Computed values

Task: estimate the DFT-r2SCAN result for La3NiZn3 in Imm2.
Answer: volume 24 Å³ per atom

Task: estimate the r2SCAN+rVV10 result for CaCd3S4 in P-43m.
Answer: bulk modulus 57 GPa

Task: estimate the DFT-r2SCAN result for a (301)-oriented surface of MgSc2Ge2 in P4/mbm, No. 127.
Answer: surface energy 1.4 J/m²

Task: estimate the G₀W₀@r2SCAN, with the vacuum from r2SCAN result for the (100) surface of BaSr(O2)2 in C2/m.
Answer: electron affinity by G0W0 at the most stable face 0.38 eV and ionisation energy by G0W0 at the most stable face 6.15 eV

Q: What does r2SCAN+rVV10 give for InHgSbTe in R3m, No. 160?
A: The density is 6.74 g/cm³, the energy above competing phases is 26 meV/atom and the cohesive energy is 2.37 eV/atom.

Q: What does DFT-r2SCAN give for Sr8O9 in Immm, No. 71 (no spin)?
A: The calculated least direct gap is 3.62 eV.

Task: estimate the r2SCAN+rVV10 result for stannite Cu2HgGeTe4 in I-42m.
Answer: density 6.69 g/cm³, energy above competing phases 1 meV/atom, cohesive energy 2.99 eV/atom and states at Fermi level 0.03 per eV per atom
Measurements on it find a density of 6.743 g/cm³ (tetragonal, calculated from X-ray cell).

Task: estimate the r2SCAN+rVV10 result for Bi7Se10 in R3, No. 146 (no spin).
Answer: density 7.44 g/cm³ and cohesive energy 3.02 eV/atom

Task: estimate the DFT-r2SCAN result for PdCuRbSe5 in P2_1/m, No. 11.
Answer: electronic permittivity by r2SCAN 8.28

Q: What does DFT-r2SCAN give for Cu6Zn3Ga in P21/m?
A: The density is 8.70 g/cm³, the energy above competing phases is 17 meV/atom, the cohesive energy is 3.15 eV/atom and the states at Fermi level is 0.26 per eV per atom.

Task: estimate the DFT-r2SCAN result for Ni9Mn2W in P4/mmm, No. 123.
Answer: density 10.00 g/cm³, energy above competing phases 18 meV/atom, cohesive energy 4.83 eV/atom and states at Fermi level 0.55 per eV per atom

Q: What does DFT-r2SCAN give for the (001) surface of RhSnS in P21/c?
A: The work function is 4.8 eV.

Q: What does MS2 give for B2 ZnRh?
A: The density is 10.68 g/cm³ and the states at Fermi level is 0.44 per eV per atom.

Q: What does derived from HSE06, and from the study of self-trapping (r2SCAN+rVV10, with the carrier's self-interaction removed), with any spin-orbit correction give for melilite-type ZnBa2Ge2OS6?
A: The calculated band gap, with any spin-orbit shift, less the depth of the self-trapped hole's level is 1.70 eV.

Q: What does DD-r2SCANH with spin-orbit coupling give for AlCdSbTe in R3m, No. 160?
A: The excess of the least direct gap over the band gap by DD-r2SCANH is 0.00 eV.

Task: estimate the r2SCAN+rVV10 result for BiSbTe2S in R3m, No. 160.
Answer: step in the vacuum level across a free layer 0.13 eV

Task: estimate the the study of a defect (r2SCAN, against HSE06's band edges) result for interstitial Ag in Ca3MoO6 in R-3.
Answer: defect's formation energy in mid-gap, under the growth that favours it 2.25 eV and mid-gap cost of interstitial Ag from its element 2.25 eV

Task: estimate the DFT-r2SCAN result for a (10-17)-oriented surface of Mo2Nb3Ta2 in R-3m, No. 166.
Answer: work function 4.6 eV

Task: estimate the r2SCANh result for LiAg7Cd4Si4S16 in P1.
Answer: calculated band gap 2.3 eV

Q: What does DFT-r2SCAN give for Na2SiO3 in Cmc2_1, No. 36?
A: The calculated least direct gap is 4.93 eV.

Task: estimate the r2SCAN+rVV10 result for IrSbS in Pca2_1, No. 29.
Answer: formation energy -0.6 eV per atom

Q: What does DFT-r2SCAN give for Sc2Ni2Ge in C2/c?
A: The bulk modulus is 123 GPa.

Q: What does DFT-r2SCAN give for a (130)-oriented surface of ZnZr3N in Cmcm, No. 63 (remark: on (130), next to Zr)?
A: The barrier to splitting adsorbed H2 in r2SCAN is 0.03 eV and the transition-state energy for splitting H2 in r2SCAN is -0.30 eV.

Q: What does HSE06+D3 give for PbTe3 in P-421m?
A: The volume is 30 Å³ per atom.